[an estimate of Ce³⁺'s light (r2SCAN+U ΔSCF and a learned potential's force constants)] tetragonal Sc2Ba3F12 (P4/mbm): Ce(III) luminescence Stokes shift (est.) = 0.14 eV, estimated FWHM of each of the two Ce³⁺ emission bands at room temperature = 151 meV